r2SCAN meta-GGA predicts that C at a vacancy of Pt near Pt on Al's site in Pt2Al3 (space group P-3m1) (in place of one Al atom on the 2d site) (remark: not checked against measurements) has a formation energy relative to that of off-center C on Al's site, at the 2d Al site of -0.48 eV.